Simulation summary

Task: estimate the r2SCAN+rVV10//rev-vdW-DF2 result for the reaction MoO2(CH3C(O)CC(CH3)O)(acac)* → MoO2(acac)* + CH3C(O)CC(CH3)O* on Mo(110) (acac: acetylacetonate) (remark: the same calculation in rev-vdW-DF2 missed its lab check; close to its periodic image, so may depend on the cell's size; the barrier may be too low, as DFT didn't follow the whole path; the barrier may be far too high, as the path may not begin at the reactant's lowest pose).
Answer: E$_{TS}$ − E$_{IS}$, with the adsorbed reactant as initial state 0.92 eV

Q: What does r2SCAN+rVV10//rev-vdW-DF2 give for the reaction Ni(tmeda)* → Ni* + tmeda* on Ni(111) (tmeda: tetramethylethylenediamine) (remark: the same calculation in rev-vdW-DF2 missed its lab check; DFT didn't follow the whole path)?
A: The E$_{TS}$ − E$_{IS}$, with the adsorbed reactant as initial state is 1.61 eV.

Task: estimate the detailed balance with unit sticking on r2SCAN+rVV10//rev-vdW-DF2 result for the N$_2$H$_4$ adsorbate on Pt(111) (remark: the same calculation in rev-vdW-DF2 missed its lab check on binding energies).
Answer: log10 of the desorption rate constant in s⁻¹ at 200 °C -1.3, log10 of the desorption rate constant in s⁻¹ at 300 °C 1.7 and log10 of the desorption rate constant in s⁻¹ at 400 °C 3.8

Task: estimate the r2SCAN+rVV10 result for free-standing monolayer h-BN with a six-atom hole (one ring) whose 6 rim atoms each carry one H (in a periodic sheet of 72 atoms).
Answer: net spin magnetic moment μ$_s$ 0.00 μB, radius of the widest straight channel through the sheet (to the nuclei) 1.72 Å, out-of-plane buckling 0.01 Å and largest displacement of an atom as the defect relaxes 0.17 Å

Task: estimate the r2SCAN+rVV10 result for (Be + F)-doped rutile TiO$_2$ (16-f.u. cell, 1 Ti replaced with Be, 2 O replaced with F) (stress-free P1 structure, lowest-energy arrangement identified) (remark: not checked against measurements; the rutile cell is partly reconstructed; the rutile cell can't hold a distortion that may lower it).
Answer: average Ti–ligand bond length 1.943 angstrom, d$_{min}$ of Ti bonds 1.791 angstrom, CN_eff(Ti) 5.8, largest titanium shift from the ideal position 0.23 angstrom, average Be–ligand bond length 1.637 angstrom and d$_{min}$ of Be bonds 1.603 angstrom

Task: estimate the HISS result for Pd$_{\mathrm{Si}}$ in zincblende Si$_{0.5}$Ge$_{0.5}$ [F$\bar{4}$3m] (atomically ordered alloy, net magnetization 0 μB/cell (q = 0), 1 μB/cell (q = -1)) (remark: the same atoms are lower as another defect; the spin is unsure).
Answer: total mass-weighted distortion ΔQ (0/-1) 4.99 amu^½ Å and largest atom displacement on changing charge state, 0/-1 0.21 angstrom

Task: estimate the ωB97M(2)//PBE0-D3(BJ) result for the gas-phase reaction GaH3(SMe2) → GaH3 + Me2S (remark: this method missed its lab check).
Answer: DH_298 (bond dissociation enthalpy) 74.5 kJ mol⁻¹

Task: estimate the scalar-relativistic r2SCAN result for an isolated neutral Mo–Ta atom pair (lowest-energy electronic solution found, interaction potential in units of the bare nucleus–nucleus Coulomb energy) (remark: not checked against measurements).
Answer: screening function at r = 0.8 Å 0.0109, screening function at r = 0.9 Å 0.00725 and screening function at r = 1 Å 0.00477